Calculated properties

1. Cd4 Mg2 Se1 Te5 [Pmm2], v_{Mg}^{0} (site 1 of 2), 24-atom host supercell: DFT-HSE06 (remark: doubtful: the moment doesn't fit the electron count, so bands are partly filled on this k-mesh) calculated maximum gap around the Fermi energy 1.332 eV, calculated gap between the highest occupied and lowest unoccupied levels 0.000 eV, total spin moment per cell 1.25 μ_B, maximum atom-resolved spin moment 0.210 μ_B
2. AgPb2ClBr4 [C2/m], Bi substituting for Pb, 1 in 6: DFT-HSE06 calculated maximum gap around the Fermi energy 1.696 eV, calculated gap between the highest occupied and lowest unoccupied levels 1.696 eV, total spin moment per cell 1 μ_B, maximum atom-resolved spin moment 0.468 μ_B